Computed values

low-density amorphous InGaZnO4 (5.24 g/cm³), In atom (bonded to 5 O at 2.03 to 2.47 Å), pristine, quenched model 6
functional: HSE06 on r2SCAN geometries
remark: such values missed their lab check, which had only other elements; a learned potential made the glass
quadrupole coupling C_Q of ¹¹⁵In: 237 MHz